ωB97M-V//r²SCAN+rVV10 predicts that the reaction Mo(CO)6 → MoC6O6* (in which the surface's Si-N bond parts) on amorphous Si3N4 surface with 4.3 F atoms and 4.3 NH groups per nm² (surface cell area 1.16 nm²) (remark: r2SCAN+rVV10 missed its lab check on barriers; its edge-sharing tetrahedra may be unusually reactive; one patch of a glass that a learned potential made; the slab has a lower form) has an activation barrier from the adsorbed state of 2.30 eV and a ΔE‡ relative to the separated reactants of 1.65 eV. r²SCAN+rVV10 gives the reaction O-H* + RuO4 → O* and (RuO4·H)* on TiN(111) ending in a complete oxygen layer at the would-be nitrogen sites, with every third O atom bonded to H (surface cell area 0.93 nm²) (remark: this method missed its lab check on barriers; includes a rearrangement of the surface) an activation barrier from the adsorbed state of 0.01 eV. HSE06-D3(BJ)//r²SCAN+rVV10 predicts that the reaction SiHCl3(g) → SiCl3* + H* (dissociative adsorption; SiCl3 goes to the Si atom and H to the Ge atom) at the two atoms of one dimer (bare Si and bare Ge) on otherwise H-covered Si(001)-2×1 (2.36 nm² cell) (remark: r2SCAN+rVV10 missed its lab check on barriers) has an activation energy from the adsorbed state of 0.58 eV, a ΔETS with reactants at infinite separation as reference of 0.05 eV, an energy barrier of the reverse step of 2.44 eV and an overall barrier height, largest energy difference between any state and a later, higher one of 0.58 eV. r²SCAN+rVV10 gives the reaction NH3(g) → NH2* + H* (dissociative adsorption; NH2 goes to the Si atom and H to the C atom) at an atom of a step's edge and a top atom bonded to it (bare C and bare Si) on stepped 4H-SiC(0001) surface with bilayer steps, H-terminated except at the reaction site (2.62 nm² supercell) (remark: this method missed its lab check on barriers) an activation energy from the adsorbed state of 0.72 eV, a ΔETS with reactants at infinite separation as reference of -1.15 eV and an energy barrier of the reverse step of 2.41 eV. ωB97M-V//r²SCAN+rVV10 with a CCSD(T) cluster correction gives the reaction O-H* + (O)2AlMe* → (O)3Al* + CH4 (later ligand exchange; following O-H* + AlMe3 → O-AlMe2* + CH4 and then O-H* + O-AlMe2* → (O)2AlMe* + CH4; the grafted Al is bonded to two O and one OH of the surface) on OH-covered a-SiO2 with 4.1 OH nm⁻² (1.45 nm² supercell) (remark: r2SCAN+rVV10 missed its lab check on barriers; one patch of a glass that a learned potential made) an activation energy of 1.19 eV. ωB97M-V//r²SCAN+rVV10 with a CCSD(T) cluster correction predicts that the reaction SiH2Cl2(g) + H* → SiH2Cl* + HCl(g) (exchange with a surface group; the two bonds swap partners) at a surface Ge atom on hydrogen-terminated Ge(110) surface (1.36 nm² supercell) (remark: not checked against measurements) has an activation energy from the adsorbed state of 2.48 eV, a ΔETS with reactants at infinite separation as reference of 2.18 eV, a backward barrier from the adsorbed products of 1.82 eV and an energetic span of the reaction path, desorption included (largest rise from any state to a later one) of 2.48 eV. rev-vdW-DF2//r²SCAN+rVV10 gives the reaction EtOH → OEt* + H* (by O-H scission; EtOH = ethanol) on amorphous Al2O3 film surface with an areal OH density of 7.2/nm² (surface cell area 1.11 nm²) (remark: r2SCAN+rVV10 missed its lab check on barriers; one patch of a glass that a learned potential made; the slab has a lower form) an activation barrier from the adsorbed state of 0.52 eV and a ΔE‡ relative to the separated reactants of -0.51 eV. r²SCAN+rVV10 gives the reaction H2S(g) → SH* + H* (dissociative adsorption; SH goes to the Ga atom and H to the As atom) at a threefold atom at the trench's edge and the dimer atom that it bears (bare Ga and bare As) on clean GaAs(001)(2×4)-β2 (2.55 nm² supercell) (remark: this method missed its lab check on barriers) an activation energy from the adsorbed state of 0.73 eV, a ΔETS with reactants at infinite separation as reference of -0.06 eV and an energy barrier of the reverse step of 1.02 eV. HSE06-D3(BJ)//r²SCAN+rVV10 gives the reaction Si2H6(g) → SiH3* + SiH3* (dissociative adsorption; the two halves go to the two atoms of one dimer) at whichever two nearby dimer atoms give the lowest path (bare Si and bare Si) on clean Si(001)-2×1 (2.36 nm² cell) (remark: r2SCAN+rVV10 missed its lab check on barriers; a lower path may exist) an activation energy from the adsorbed state of 0.75 eV, a ΔETS with reactants at infinite separation as reference of -0.08 eV, an energy barrier of the reverse step of 2.64 eV and an overall barrier height, largest energy difference between any state and a later, higher one of 0.75 eV. HSE06-D3(BJ)//r²SCAN+rVV10 predicts that the ligand transfer F* + Al(CH3)3 → CH3* + AlF(CH3)2, which hands CH3 to a top Sn atom (originally bonded to 6 F) on (001) surface of SnF4 (1.65 nm² supercell) (remark: r2SCAN+rVV10 missed its lab check on barriers; a higher saddle may lie on the way; a lower path may exist; its electronic state is in doubt) has an activation energy from the adsorbed state of 0.27 eV. ωB97M-V//r²SCAN+rVV10 predicts that the reaction H2O(g) → OH* + H* (dissociative adsorption; OH goes to the Ga atom and H to the N atom) at two bonded surface atoms (bare Ga and bare N) on clean GaN(11-20) (1.14 nm² cell) (remark: r2SCAN+rVV10 missed its lab check on barriers) has an activation energy from the adsorbed state of 1.18 eV, a ΔETS with reactants at infinite separation as reference of -0.34 eV and an energy barrier of the reverse step of 1.35 eV. RPBE//r²SCAN+rVV10 predicts that the reaction O-H* + AlMe2(OiPr) → O-AlMe(OiPr)* + CH4 (first ligand exchange) on hydroxylated monoclinic HfO2(001), with 7.6 bridging OH per nm² (cell area 1.06 nm²) (remark: r2SCAN+rVV10 missed its lab check on barriers) has an activation energy from the adsorbed state of 0.60 eV, a saddle-point energy relative to the reactant asymptote of -0.13 eV and a backward activation energy from the adsorbed product complex of 1.14 eV. rev-vdW-DF2 on r²SCAN+rVV10 geometries gives the reaction Al-O + H2O → Al-OH + H-O of one molecule with one Al-O bond in amorphous Al3O3N (at one 1.85 Å bond picked for a low transition state, with the attacked Al bonded to 4 O and 1 N, and the leaving O to 3 Al at angles of 132° and 139° to the bond) (remark: barely checked against measurements; a learned potential made the glass; other bonds change too; probably about 0.2 eV too low, to judge by coupled cluster on molecules; the search is unsure in glasses with a metal; includes the molecule's move from another atom, where it may react more easily; a higher saddle may lie on the way) an activation energy relative to the molecule's lowest-energy state next to the bond of 0.19 eV. r²SCAN+rVV10 predicts that the reaction HfCp2Me2 → Hf(C5H5)2Me* + Me* (HfCp2Me2 = bis(cyclopentadienyl)dimethylhafnium) on Cu(111) (clean surface) (surface cell area 0.88 nm²) (remark: this method missed its lab check on barriers; a lower path may exist) has an activation barrier from the adsorbed state of 0.76 eV and a ΔE‡ relative to the separated reactants of -0.17 eV. RPBE//r²SCAN+rVV10 gives the reaction HfCp(NMe2)3 → Hf(NMe2)3* + C5H5* (HfCp(NMe2)3 = (cyclopentadienyl)tris(dimethylamido)hafnium) on Co(0001) (clean surface) (surface cell area 0.84 nm²) (remark: r2SCAN+rVV10 missed its lab check on barriers; crowded by its periodic images; from a constrained structure, not a true saddle) an activation barrier from the adsorbed state of -0.85 eV. rev-vdW-DF2//r²SCAN+rVV10 predicts that the etch step *PtF5 + *F → PtF6(g) (the Pt is an adatom, and takes F from the terrace) on Pt(111) with 0.9 F/nm² on the terrace (1.07 nm² supercell) (remark: not checked against measurements; a higher saddle may lie on the way; a lower path may exist; its electronic state is in doubt; other bonds change too) has an activation energy of 0.84 eV and a backward barrier from the adsorbed product state of 0.73 eV. r²SCAN+rVV10 predicts that the etch step HF(g) → F (on 1 Sn) + H (on 1 O) (HF splitting its H-F bond, starting over Sn and O) on bare r-SnO2(110) (r = rutile) (1.29 nm² supercell) (remark: not checked against measurements; no saddle was found; sensitive to the slab's thickness) has an Ea from the initial state of the path of 0.00 eV. RPBE//r²SCAN+rVV10 gives the reaction AsH3(g) → AsH2* + H* (dissociative adsorption; AsH2 goes to the In atom and H to the P atom) at two bonded surface atoms (bare In and bare P) on clean InP(110) (1.47 nm² cell) (remark: r2SCAN+rVV10 missed its lab check on barriers) an activation energy from the adsorbed state of 1.04 eV, a saddle-point energy relative to the reactant asymptote of 0.94 eV and an Ea (reverse) of 1.41 eV. r²SCAN+rVV10 gives the reaction N2H4 → NH2* + NH2* (dissociative adsorption) on clean (111) surface of Ir (1.02 nm² supercell) (remark: this method missed its lab check on barriers) an activation energy from the adsorbed state of 0.35 eV, a ΔETS with reactants at infinite separation as reference of -1.50 eV and an energy barrier of the reverse step of 0.41 eV. RPBE//r²SCAN+rVV10 predicts that the reaction RuCp2 → Ru(C5H5)* + C5H5* (dissociative adsorption) on clean (0001) surface of Ru (1.01 nm² supercell) (remark: r2SCAN+rVV10 missed its lab check on barriers; a higher saddle may lie on the way; crowded by its periodic images; the saddle covers only a later part of the step; the saddle may be that of another motion) has an activation barrier relative to the start of the reaction pathway of 0.11 eV, a ΔETS with reactants at infinite separation as reference of 0.07 eV and an energy barrier of the reverse step of 0.71 eV. RPBE//r²SCAN+rVV10 predicts that the reaction SiH2Cl* → SiH2* + Cl* (further dissociation; following SiH2Cl2 → SiH2Cl* + Cl*; the grafted Si is bonded to three Mo of the surface) on clean (110) surface of Mo (1.12 nm² supercell) (remark: not checked against measurements) has an activation energy of 0.33 eV and an energy barrier of the reverse step of 0.50 eV.